At the PET-MAD-S 1.6 (machine-learned potential) level, tetragonal W5As4 in I4/m, no. 87 shows a Voigt–Reuss–Hill shear modulus of 86.70 GPa, a Young's modulus (Voigt–Reuss–Hill average) of 222.1 GPa, an elastic stiffness coefficient c11 of 269.6 GPa, an elastic stiffness coefficient c12 of 132.3 GPa, an elastic stiffness coefficient c13 of 110.2 GPa and an elastic stiffness coefficient c33 of 274.2 GPa.
At the DFT-PBEsol level, pyrite palladium diselenide (remark: doubtful: differences from other cells or methods may come from unequal k-meshes, smearings or other settings) shows a Voigt–Reuss–Hill shear modulus of 24.08 GPa, a Young's modulus (Voigt–Reuss–Hill average) of 66.71 GPa, an elastic stiffness coefficient c11 of 123.2 GPa, an elastic stiffness coefficient c12 of 83.76 GPa and an elastic stiffness coefficient c44 of 27.51 GPa.
According to PET-OMAD-S (machine-learned potential), NbAlC in P4/nmm (remark: doubtful: the cell is unstable against strain in DFT) has a Voigt–Reuss–Hill shear modulus of 82.07 GPa, a Young's modulus (Voigt–Reuss–Hill average) of 209.3 GPa, an elastic stiffness coefficient c11 of 312.6 GPa, an elastic stiffness coefficient c12 of 164.3 GPa, an elastic stiffness coefficient c13 of 97.38 GPa and an elastic stiffness coefficient c33 of 163.9 GPa.
According to PET-OMat-S (machine-learned potential), Ru5Ir6Co in Immm has a Voigt–Reuss–Hill shear modulus of 203.0 GPa, a Young's modulus (Voigt–Reuss–Hill average) of 496.7 GPa, a VRH Poisson's ratio of 0.224, a longitudinal sound velocity vl (polycrystalline) of 5.775 km/s, a polycrystalline shear wave velocity of 3.446 km/s and a Debye temperature (elastic) of 472.2 K.